DFT results

Within DFT-r2SCAN, a Zn atom (bonded to 4 O; 3.45 Å from the defect) at interstitial H (charge +1; as a hydroxyl; nearest metals Zn at 2.3 Å, Zn at 2.4 Å, Zn at 2.6 Å, Zn at 2.7 Å and Zn at 2.8 Å) in amorphous indium zinc oxide with an atomic In:Zn ratio of 1:5 (remark: not checked against measurements; a learned potential made the glass; includes a lasting rearrangement of the glass; without the cell's charged background, about 0.2 eV higher per unit of positive charge; with the core hole its sign may differ) is found to have an initial-state Zn 1s binding energy relative to the average for zinc in the defect-free film of -0.02 eV and an initial-state chemical shift of the Zn 1s XPS binding energy from the same atom's defect-free value of 0.05 eV.
Within DFT-r2SCAN, a Zn atom (bonded to 3 O; to 4 O without the defect; 2.35 Å from the defect) at an O vacancy (charge 0; the missing O was bonded to 1 In and 3 Zn; nearest metals In at 1.9 Å, Zn at 2.0 Å, Zn at 2.3 Å, Zn at 2.4 Å and In at 2.9 Å) in amorphous indium zinc oxide with an atomic In:Zn ratio of 1:1 (remark: not checked against measurements; a learned potential made the glass; it may ionize in a larger cell; with the core hole its sign may differ) is found to have an initial-state Zn 1s binding energy relative to the average for zinc in the defect-free film of 0.90 eV and an initial-state chemical shift of the Zn 1s XPS binding energy from the same atom's defect-free value of 0.68 eV.
A Zn atom (with a share of the trapped electrons; neighbours O at 1.92, 1.94 and 2.01 Å; nearest metal Zn at 2.47 Å; 4.43 Å from the defect) at interstitial H (charge -1; as a hydroxyl; nearest metals Ga at 2.2 Å, Ga at 2.5 Å, Zn at 2.6 Å, Zn at 2.6 Å and Zn at 2.9 Å) in amorphous gallium zinc oxide with an atomic Ga:Zn ratio of 1:5 was studied in DFT-r2SCAN (remark: not checked against measurements; a learned potential made the glass; it may ionize in a larger cell; metals trap two of the electrons, and in HSE06 such forms are almost never as stable as charge +1; without the cell's charged background, about 0.2 eV higher per unit of positive charge; with the core hole its sign may differ), where its initial-state Zn 1s binding energy relative to the average for zinc in the defect-free film equals 0.43 eV and its initial-state chemical shift of the Zn 1s XPS binding energy from the same atom's defect-free value equals 0.40 eV.
Within DFT-r2SCAN, a Zn atom (bonded to 4 O; to 5 O without the defect; 2.34 Å from the defect) at an O vacancy holding one H (charge +1; as H on metal; the missing O was bonded to 2 In, 1 Ga and 1 Zn; nearest metals Ga at 2.1 Å, In at 2.2 Å, Zn at 2.3 Å, In at 2.9 Å and Ga at 3.5 Å) in amorphous indium gallium zinc oxide with an atomic ratio of In:Ga:Zn = 2:3:1 (remark: not checked against measurements; a learned potential made the glass; without the cell's charged background, about 0.2 eV higher per unit of positive charge; with the core hole its sign may differ) is found to have an initial-state Zn 1s binding energy relative to the average for zinc in the defect-free film of 0.01 eV and an initial-state chemical shift of the Zn 1s XPS binding energy from the same atom's defect-free value of 0.46 eV.
Within DFT-r2SCAN, a Zn atom (bonded to 4 O; 2.76 Å from the defect) at an O vacancy (charge +2; the missing O was bonded to 4 Zn; nearest metals Zn at 2.0 Å, Zn at 2.4 Å, Zn at 2.8 Å, Zn at 2.8 Å and Zn at 3.1 Å) in amorphous indium zinc oxide with an atomic In:Zn ratio of 1:2 (remark: not checked against measurements; a learned potential made the glass; includes a lasting rearrangement of the glass; without the cell's charged background, about 0.2 eV higher per unit of positive charge; with the core hole its sign may differ) is found to have an initial-state Zn 1s binding energy relative to the average for zinc in the defect-free film of 0.17 eV and an initial-state chemical shift of the Zn 1s XPS binding energy from the same atom's defect-free value of 0.38 eV.
Within DFT-r2SCAN, a Zn atom (bonded to 4 O; 2.99 Å from the defect) at an O vacancy holding one H (charge -1; as H on metal; the missing O was bonded to 2 Ga and 1 Zn; nearest metals Ga at 1.8 Å, Ga at 1.8 Å, Zn at 2.4 Å, Zn at 3.0 Å and Zn at 3.3 Å) in amorphous gallium zinc oxide with an atomic Ga:Zn ratio of 1:1 (remark: not checked against measurements; a learned potential made the glass; metals trap two of the electrons; without the cell's charged background, about 0.2 eV higher per unit of positive charge; with the core hole its sign may differ) is found to have an initial-state Zn 1s binding energy relative to the average for zinc in the defect-free film of -0.33 eV and an initial-state chemical shift of the Zn 1s XPS binding energy from the same atom's defect-free value of -0.13 eV.
Within DFT-r2SCAN, a Zn atom (bonded to 4 O; 3.68 Å from the defect) at an O vacancy holding one H (charge +1; as H on metal; the missing O was bonded to 3 In and 1 Zn; nearest metals In at 1.8 Å, Zn at 2.0 Å, In at 2.2 Å, Ga at 3.5 Å and Zn at 3.7 Å) in amorphous In-Ga-Zn oxide (In:Ga:Zn = 2:1:2) (remark: not checked against measurements; a learned potential made the glass; includes a lasting rearrangement of the glass; without the cell's charged background, about 0.2 eV higher per unit of positive charge; with the core hole its sign may differ) is found to have an initial-state Zn 1s binding energy relative to the average for zinc in the defect-free film of -0.17 eV and an initial-state chemical shift of the Zn 1s XPS binding energy from the same atom's defect-free value of -0.21 eV.
Within DFT-r2SCAN, a Zn atom (bonded to 4 O; 3.17 Å from the defect) at an O vacancy (charge 0; the missing O was bonded to 1 In and 3 Zn; nearest metals In at 1.4 Å, Zn at 1.9 Å, Zn at 2.0 Å, Zn at 2.2 Å and Zn at 3.2 Å) in amorphous indium gallium zinc oxide with an atomic ratio of In:Ga:Zn = 2:1:3 (remark: not checked against measurements; a learned potential made the glass; with the core hole its sign may differ) is found to have an initial-state Zn 1s binding energy relative to the average for zinc in the defect-free film of -0.13 eV and an initial-state chemical shift of the Zn 1s XPS binding energy from the same atom's defect-free value of 0.19 eV.
Within DFT-r2SCAN, a Zn atom (bonded to 4 O; 2.68 Å from the defect) at interstitial H (charge +1; as a hydroxyl; nearest metals Ga at 2.2 Å, Ga at 2.4 Å, Zn at 2.5 Å, Zn at 2.7 Å and Zn at 2.9 Å) in amorphous gallium zinc oxide with an atomic Ga:Zn ratio of 1:2 (remark: not checked against measurements; a learned potential made the glass; without the cell's charged background, about 0.2 eV higher per unit of positive charge; with the core hole its sign may differ) is found to have an initial-state Zn 1s binding energy relative to the average for zinc in the defect-free film of 0.14 eV and an initial-state chemical shift of the Zn 1s XPS binding energy from the same atom's defect-free value of 0.41 eV.
Within DFT-r2SCAN, a Zn atom (bonded to 5 O; to 4 O without the defect; 4.00 Å from the defect) at an O vacancy with one H 3.1 Å away (charge -1; as H on metal; the missing O was bonded to 1 In, 1 Ga and 2 Zn; the metals nearest to the vacant site are In at 1.7 Å, In at 2.1 Å, Zn at 2.2 Å, Ga at 2.7 Å and Zn at 3.2 Å) in amorphous indium gallium zinc oxide with an atomic ratio of In:Ga:Zn = 1:1:2 (remark: not checked against measurements; a learned potential made the glass; metals trap two of the electrons, and in HSE06 such forms are almost never as stable as charge +1; includes a lasting rearrangement of the glass; without the cell's charged background, about 0.2 eV higher per unit of positive charge; with the core hole its sign may differ) is found to have an initial-state Zn 1s binding energy relative to the average for zinc in the defect-free film of 0.10 eV and an initial-state chemical shift of the Zn 1s XPS binding energy from the same atom's defect-free value of -0.06 eV.
A Zn atom (bonded to 4 O; 3.67 Å from the defect) at interstitial H (charge -1; as H on metal; nearest metals Zn at 1.7 Å, Zn at 1.7 Å, Ga at 2.6 Å, Ga at 3.0 Å and Zn at 3.6 Å) in amorphous indium gallium zinc oxide with an atomic ratio of In:Ga:Zn = 1:3:2 was studied in DFT-r2SCAN (remark: not checked against measurements; a learned potential made the glass; usually not the lowest form at this charge; without the cell's charged background, about 0.2 eV higher per unit of positive charge; with the core hole its sign may differ), where its initial-state Zn 1s binding energy relative to the average for zinc in the defect-free film equals 0.05 eV and its initial-state chemical shift of the Zn 1s XPS binding energy from the same atom's defect-free value equals 0.09 eV.
A Zn atom (neighbours O at 1.92, 1.98 and 2.14 Å; H at 1.64 Å; nearest metal Zn at 2.72 Å; 1.64 Å from the defect) at an O vacancy with one H 4.2 Å away (charge -1; as H on metal; the missing O was bonded to 2 In, 1 Ga and 1 Zn; the metals nearest to the vacant site are In at 1.6 Å, In at 2.0 Å, Zn at 2.2 Å, Ga at 3.3 Å and Ga at 3.4 Å) in InGaZnO4 in the amorphous phase was studied in DFT-r2SCAN (remark: not checked against measurements; a learned potential made the glass; metals trap two of the electrons, and in HSE06 such forms are almost never as stable as charge +1; without the cell's charged background, about 0.2 eV higher per unit of positive charge; with the core hole its sign may differ), where its initial-state Zn 1s binding energy relative to the average for zinc in the defect-free film equals 0.42 eV and its initial-state chemical shift of the Zn 1s XPS binding energy from the same atom's defect-free value equals 0.62 eV.
A Zn atom (neighbours O at 1.95, 1.97, 2.03 and 2.07 Å; nearest metal In at 3.10 Å) in amorphous In-Ga-Zn oxide (In:Ga:Zn = 3:1:1) (defect-free, quenched sample 5) was studied in DFT-r2SCAN (remark: not checked against measurements; a learned potential made the glass), where its initial-state Zn 1s binding energy relative to the average for zinc in the defect-free film equals 0.13 eV.
A Zn atom (with a share of the trapped electrons; neighbours O at 2.00, 2.24 and 2.26 Å; H at 1.67 Å; nearest metal Zn at 2.46 Å; 1.67 Å from the defect) at an O vacancy with one H 2.7 Å away (charge -1; as H on metal; the missing O was bonded to 1 In and 3 Zn; the metals nearest to the vacant site are Zn at 1.6 Å, Zn at 1.8 Å, In at 2.0 Å, Zn at 2.2 Å and Zn at 3.1 Å) in amorphous indium gallium zinc oxide with an atomic ratio of In:Ga:Zn = 5:1:6 was studied in DFT-r2SCAN (remark: not checked against measurements; a learned potential made the glass; it may ionize in a larger cell; metals trap two of the electrons, and in HSE06 such forms are almost never as stable as charge +1; without the cell's charged background, about 0.2 eV higher per unit of positive charge; with the core hole its sign may differ), where its initial-state Zn 1s binding energy relative to the average for zinc in the defect-free film equals 0.70 eV and its initial-state chemical shift of the Zn 1s XPS binding energy from the same atom's defect-free value equals 1.04 eV.
A Zn atom (bonded to 4 O; 3.97 Å from the defect) at interstitial H (charge +1; as a hydroxyl; nearest metals Zn at 2.5 Å, In at 2.6 Å, In at 2.6 Å, Zn at 2.7 Å and In at 2.8 Å) in amorphous indium zinc oxide with an atomic In:Zn ratio of 2:1 was studied in DFT-r2SCAN (remark: not checked against measurements; a learned potential made the glass; without the cell's charged background, about 0.2 eV higher per unit of positive charge; with the core hole its sign may differ), where its initial-state Zn 1s binding energy relative to the average for zinc in the defect-free film equals -0.17 eV and its initial-state chemical shift of the Zn 1s XPS binding energy from the same atom's defect-free value equals 0.05 eV.
A Zn atom (bonded to 4 O; 3.68 Å from the defect) (the higher in shift of 2 such) at interstitial H (charge +1; as a hydroxyl; nearest metals Zn at 2.4 Å, Zn at 2.5 Å, Zn at 2.5 Å, Zn at 2.7 Å and In at 3.2 Å) in amorphous indium gallium zinc oxide with an atomic ratio of In:Ga:Zn = 1:1:4 was studied in DFT-r2SCAN (remark: not checked against measurements; a learned potential made the glass; without the cell's charged background, about 0.2 eV higher per unit of positive charge; with the core hole its sign may differ), where its initial-state Zn 1s binding energy relative to the average for zinc in the defect-free film equals 0.29 eV and its initial-state chemical shift of the Zn 1s XPS binding energy from the same atom's defect-free value equals 0.03 eV.
Within DFT-r2SCAN, a Zn atom (bonded to 5 O; 2.54 Å from the defect) at interstitial H (charge +1; as a hydroxyl; nearest metals Ga at 2.4 Å, Zn at 2.5 Å, Ga at 2.8 Å, Zn at 2.9 Å and Ga at 3.1 Å) in amorphous indium gallium zinc oxide with an atomic ratio of In:Ga:Zn = 3:2:1 (remark: not checked against measurements; a learned potential made the glass; without the cell's charged background, about 0.2 eV higher per unit of positive charge; with the core hole its sign may differ) is found to have an initial-state Zn 1s binding energy relative to the average for zinc in the defect-free film of -0.01 eV and an initial-state chemical shift of the Zn 1s XPS binding energy from the same atom's defect-free value of 0.07 eV.